Computed values

## Ba2SrAl2Sn2 in Immm
DFT (r2SCAN) results
volume per atom: 34.7 Å³ per atom

## Ba4SrBi3O12 in C2/m
DFT (r2SCAN) results
volume per atom: 16.5 Å³ per atom

## Ca8MgAg2 in Immm
DFT (r2SCAN) results
volume per atom: 35.7 Å³ per atom

## CsRbHfCl6 in P-31c
r²SCAN+rVV10 results
volume per atom: 35.3 Å³ per atom

## LaGdCu2O4 in P-3m1
DFT (r2SCAN) results
volume per atom: 17.1 Å³ per atom

## Sr2Ca6Ir in Fm-3m
DFT (r2SCAN) results
volume per atom: 41.5 Å³ per atom

## BaLa2Ga6 in P6/mmm
DFT (r2SCAN) results
volume per atom: 25.4 Å³ per atom

## RaCuFeCmO5 in P4mm
r²SCAN+U results
volume per atom: 13.6 Å³ per atom

## Y3NiIr2Al3 in P-62m
DFT (r2SCAN) results
volume per atom: 18.6 Å³ per atom

## LaAmI4 in C2/c
r²SCAN+rVV10 results
volume per atom: 37.9 Å³ per atom

## Eu2Nb2O7 in C2/m
DFT (r2SCAN) results
volume per atom: 17.3 Å³ per atom

## SrGa3(BO3)4 in R32
DFT (r2SCAN) results
volume per atom: 10.0 Å³ per atom